Simulation summary

According to LAK on r2SCAN geometries, an In atom (neighbours O at 2.06, 2.15, 2.20, 2.22, 2.23 and 2.23 Å; nearest metal Zn at 3.07 Å; 5.24 Å from the defect) at an O vacancy holding one H (charge 0; as H on metal; the missing O was bonded to 2 In and 1 Zn; nearest metals Zn at 1.9 Å, In at 2.2 Å, In at 2.2 Å, In at 3.2 Å and Zn at 3.2 Å) in low-density a-InGaZnO4 (ρ = 5.53 g/cm³) (remark: not checked against measurements; a learned potential made the glass; it may ionize in a larger cell; the isotropic part lacks core polarization; this form is never the stable one in HSE06) has an isotropic ¹¹⁵In HFCC of 37.3 MHz, a smallest-magnitude eigenvalue of the In-115 hyperfine matrix of 36.4 MHz, a principal ¹¹⁵In hyperfine coupling constant of intermediate magnitude of 36.8 MHz and a ¹¹⁵In A-tensor principal value (largest by absolute value) of 38.7 MHz.